DFT results

According to PET-OMat-S (machine-learned potential), Ni2Sn3 (P-3m1, #164) has a G_Hill of 10.07 GPa, a VRH Young's modulus of 28.99 GPa, a C11 of 121.5 GPa, a C12 of 72.32 GPa, a C13 of 69.91 GPa and a C33 of 77.54 GPa. According to SevenNet-l3i5 (machine-learned potential), LaRh2Si2N (I4/mmm) has a G_Hill of 37.35 GPa, a VRH Young's modulus of 104.4 GPa, a C11 of 201.6 GPa, a C12 of 143.4 GPa, a C13 of 146.9 GPa and a C33 of 266.7 GPa. At the LDA level, zinc-blende ScN (F-43m) shows a G_Hill of 44.74 GPa, a VRH Young's modulus of 122.7 GPa, a C11 of 188.0 GPa, a C12 of 143.7 GPa, a C44 of 71.40 GPa and a Poisson's ratio ν_H in the Hill approximation of 0.371. According to PET-OMat-S (machine-learned potential), WCo4Cu (F-43m, #216) has a G_Hill of 90.50 GPa, a VRH Young's modulus of 237.6 GPa, a C11 of 314.6 GPa, a C12 of 159.6 GPa, a C44 of 100.3 GPa and a highest Γ-point phonon frequency of the simulation cell of 427.5 cm-1. According to PET-OMat-S (machine-learned potential), BeMgCdSSe2 (Pmm2, #25) (periodic 1/1 multilayer) has a G_Hill of 21.49 GPa, a VRH Young's modulus of 57.13 GPa, a Poisson's ratio ν_H in the Hill approximation of 0.329, a polycrystalline longitudinal sound velocity of 4.577 km s⁻¹, a polycrystalline transverse sound velocity of 2.311 km s⁻¹ and a Debye temperature Θ_D from the average sound velocity of 270.9 K. According to PET-OMAD-S (machine-learned potential), NiAs-type aluminum arsenide has a G_Hill of 27.96 GPa, a VRH Young's modulus of 75.44 GPa, a C11 of 126.4 GPa, a C12 of 61.24 GPa, a C13 of 55.55 GPa and a C33 of 153.1 GPa. In experiments on AlAs (F-43m), the shear modulus is 42.4 GPa and the Young's modulus is 116 GPa. At the PBEsol level, galena (PbS) (Fm-3m) shows a G_Hill of 33.07 GPa, a VRH Young's modulus of 83.84 GPa, a C11 of 148.6 GPa, a C12 of 15.82 GPa, a C44 of 19.90 GPa and a Poisson's ratio ν_H in the Hill approximation of 0.268. When PbS (Fm-3m) is measured, the shear modulus is 32.6 GPa (galena, isotropic mean value for mineral), the Young's modulus is 70.2 GPa (300 K, ultrasonic pulse-echo), the C11 is 127 GPa (galena, single crystal, 298 K), the C12 is 29.8 GPa (cubic), the C44 is 24.8 GPa (cubic) and the Poisson's ratio is 0.27 (cubic, polycrystal, 293 K). At the PET-OMat-S (machine-learned potential) level, KAu2As (I-42d) shows a G_Hill of 3.85 GPa, a VRH Young's modulus of 10.95 GPa, a C11 of 25.07 GPa, a C12 of 14.51 GPa, a C13 of 25.91 GPa and a C33 of 73.57 GPa. At the rigid-ion Morse (force field) level, ordered Mg0.5Zn0.5O (P3m1, #156) (periodic 2/2 multilayer) shows a G_Hill of 34.37 GPa, a VRH Young's modulus of 94.97 GPa, a Poisson's ratio ν_H in the Hill approximation of 0.382, a polycrystalline longitudinal sound velocity of 6.485 km s⁻¹, a polycrystalline transverse sound velocity of 2.839 km s⁻¹ and a Debye temperature Θ_D from the average sound velocity of 418.7 K. At the PET-OMat-S (machine-learned potential) level, NbIrSi (F-43m, #216) shows a G_Hill of 92.46 GPa, a VRH Young's modulus of 241.1 GPa, a C11 of 307.9 GPa, a C12 of 152.9 GPa, a C44 of 104.0 GPa and a highest Γ-point phonon frequency of the simulation cell of 285.3 cm-1. According to SevenNet-l3i5 (machine-learned potential), Sr2In2Sn3 (C2/m) has a G_Hill of 8.02 GPa, a VRH Young's modulus of 22.15 GPa, a Poisson's ratio ν_H in the Hill approximation of 0.380, a polycrystalline longitudinal sound velocity of 2.666 km s⁻¹, a polycrystalline transverse sound velocity of 1.173 km s⁻¹ and a Debye temperature Θ_D from the average sound velocity of 125.6 K. At the PET-OMat-S (machine-learned potential) level, FeRuPt (I4mm, #107) (remark: not the ground state) shows a G_Hill of 146.6 GPa, a VRH Young's modulus of 357.7 GPa, a C11 of 416.9 GPa, a C12 of 34.72 GPa, a C13 of 164.3 GPa and a C33 of 372.7 GPa. At the PET-OMat-S (machine-learned potential) level, Zr2Mn2GaGeC2 (P-6m2, #187) (periodic 1/1 multilayer) shows a G_Hill of 74.77 GPa, a VRH Young's modulus of 189.2 GPa, a C11 of 230.4 GPa, a C12 of 91.15 GPa, a C13 of 91.44 GPa and a C33 of 203.7 GPa. At the PET-OMat-S (machine-learned potential) level, SrZn2Bi2 (I4/mmm) shows a G_Hill of 11.74 GPa, a VRH Young's modulus of 32.31 GPa, a C11 of 57.43 GPa, a C12 of 48.22 GPa, a C13 of 30.36 GPa and a C33 of 61.54 GPa. According to MACE-MPA-0 (machine-learned potential), Ru3Co2Cu (P3m1, #156) has a G_Hill of 109.7 GPa, a VRH Young's modulus of 282.5 GPa, a C11 of 409.1 GPa, a C12 of 157.0 GPa, a C13 of 121.6 GPa and a C33 of 380.7 GPa. According to SevenNet-l3i5 (machine-learned potential), SrInSnH (P3m1) has a G_Hill of 11.03 GPa, a VRH Young's modulus of 29.65 GPa, a C11 of 58.08 GPa, a C12 of 33.55 GPa, a C13 of 22.85 GPa and a C33 of 31.89 GPa. At the SevenNet-0 (machine-learned potential) level, SrNiRuSiGe (P-4m2) (2 + 2 superlattice) shows a G_Hill of 31.39 GPa, a VRH Young's modulus of 81.77 GPa, a Poisson's ratio ν_H in the Hill approximation of 0.302, a polycrystalline longitudinal sound velocity of 4.206 km s⁻¹, a polycrystalline transverse sound velocity of 2.238 km s⁻¹ and a Debye temperature Θ_D from the average sound velocity of 281.8 K. According to MACE-MPA-0 (machine-learned potential), TaTiCo6 (I4mm, #107) (periodic 1/1 multilayer) has a G_Hill of 81.62 GPa, a VRH Young's modulus of 215.0 GPa, a highest Γ-point phonon frequency of the simulation cell of 249.9 cm-1, a Poisson's ratio ν_H in the Hill approximation of 0.317, a polycrystalline longitudinal sound velocity of 5.517 km s⁻¹ and a polycrystalline transverse sound velocity of 2.854 km s⁻¹. According to r2SCAN, FrKAu2Te2 (P-3m1, #164) has a G_Hill of 14.20 GPa, a VRH Young's modulus of 36.93 GPa, a C11 of 73.78 GPa, a C12 of 45.51 GPa, a C13 of 11.63 GPa and a C33 of 32.92 GPa. According to SevenNet-l3i5 (machine-learned potential), CaPbCu4O6 (P21/m) (2 + 2 superlattice) has a G_Hill of 21.07 GPa, a VRH Young's modulus of 56.36 GPa, a Poisson's ratio ν_H in the Hill approximation of 0.337, a polycrystalline longitudinal sound velocity of 3.742 km s⁻¹, a polycrystalline transverse sound velocity of 1.854 km s⁻¹ and a Debye temperature Θ_D from the average sound velocity of 260.3 K. At the PET-MAD-S 1.6 (machine-learned potential) level, Cu4TiGeSe3S3 (Cm, #8) (periodic 1/1 multilayer) shows a G_Hill of 23.21 GPa, a VRH Young's modulus of 62.72 GPa, a highest Γ-point phonon frequency of the simulation cell of 418.0 cm-1, a Poisson's ratio ν_H in the Hill approximation of 0.351, a polycrystalline longitudinal sound velocity of 4.532 km s⁻¹ and a polycrystalline transverse sound velocity of 2.170 km s⁻¹. At the MACE-MPA-0 (machine-learned potential) level, Ba2Sr3Pt (Immm, #71) shows a G_Hill of 8.49 GPa, a VRH Young's modulus of 21.43 GPa, a highest Γ-point phonon frequency of the simulation cell of 136.6 cm-1, a Poisson's ratio ν_H in the Hill approximation of 0.261, a polycrystalline longitudinal sound velocity of 2.540 km s⁻¹ and a polycrystalline transverse sound velocity of 1.444 km s⁻¹. At the PET-OMat-S (machine-learned potential) level, TaRuSi (P-6m2) shows a G_Hill of 73.05 GPa, a VRH Young's modulus of 197.5 GPa, a C11 of 361.5 GPa, a C12 of 230.1 GPa, a C13 of 115.4 GPa and a C33 of 371.6 GPa. At the SevenNet-l3i5 (machine-learned potential) level, TaNbV2Cr2 (Imm2) (1 + 1 superlattice) shows a G_Hill of 53.07 GPa, a VRH Young's modulus of 147.6 GPa, a highest Γ-point phonon frequency of the simulation cell of 354.0 cm-1, a Poisson's ratio ν_H in the Hill approximation of 0.390, a polycrystalline longitudinal sound velocity of 5.693 km s⁻¹ and a polycrystalline transverse sound velocity of 2.417 km s⁻¹. According to MACE-MPA-0 (machine-learned potential), NbPt3 (I4/mmm, #139) has a G_Hill of 114.7 GPa, a VRH Young's modulus of 302.1 GPa, a C11 of 383.4 GPa, a C12 of 228.9 GPa, a C13 of 213.7 GPa and a C33 of 389.5 GPa. According to rVV10, YLuTa2S8 (P2/m, #10) (periodic 1/1 multilayer) has a G_Hill of 24.70 GPa, a VRH Young's modulus of 60.87 GPa and a Poisson's ratio ν_H in the Hill approximation of 0.232. At the PET-OMat-S (machine-learned potential) level, Mn4FeCoNi2 (Pmmm, #47) (periodic 1/1 multilayer) shows a G_Hill of 113.4 GPa, a VRH Young's modulus of 270.3 GPa, a Poisson's ratio ν_H in the Hill approximation of 0.192, a polycrystalline longitudinal sound velocity of 5.806 km s⁻¹, a polycrystalline transverse sound velocity of 3.584 km s⁻¹ and a Debye temperature Θ_D from the average sound velocity of 535.3 K. At the PET-OMat-S (machine-learned potential) level, FeCoNi2 (P4/mmm, #123) shows a G_Hill of 92.16 GPa, a VRH Young's modulus of 237.7 GPa, a C11 of 248.6 GPa, a C12 of 177.2 GPa, a C13 of 140.2 GPa and a C33 of 282.7 GPa. According to PET-OMat-S (machine-learned potential), MnRuAs4 (P2/m, #10) has a G_Hill of 70.53 GPa, a VRH Young's modulus of 180.2 GPa, a Poisson's ratio ν_H in the Hill approximation of 0.278, a polycrystalline longitudinal sound velocity of 5.478 km s⁻¹, a polycrystalline transverse sound velocity of 3.040 km s⁻¹ and a Debye temperature Θ_D from the average sound velocity of 395.8 K. At the PET-OMat-S (machine-learned potential) level, Ti4GaCuZn6 (P2/c, #13) (periodic 2/2 multilayer) shows a G_Hill of 63.96 GPa, a VRH Young's modulus of 158.8 GPa, a Poisson's ratio ν_H in the Hill approximation of 0.241, a polycrystalline longitudinal sound velocity of 5.340 km s⁻¹, a polycrystalline transverse sound velocity of 3.118 km s⁻¹ and a Debye temperature Θ_D from the average sound velocity of 416.7 K. At the PET-OMAD-S (machine-learned potential) level, KNaCu2Se2 (P-3m1, #164) shows a G_Hill of 23.35 GPa, a VRH Young's modulus of 58.87 GPa, a C11 of 113.9 GPa, a C12 of 45.92 GPa, a C13 of 17.76 GPa and a C33 of 40.01 GPa. According to MEAM (force field), Mn2FeNi (Cmmm, #65) has a G_Hill of 53.51 GPa, a VRH Young's modulus of 144.0 GPa, a Poisson's ratio ν_H in the Hill approximation of 0.345, a polycrystalline longitudinal sound velocity of 5.385 km s⁻¹, a polycrystalline transverse sound velocity of 2.617 km s⁻¹ and a Debye temperature Θ_D from the average sound velocity of 383.2 K.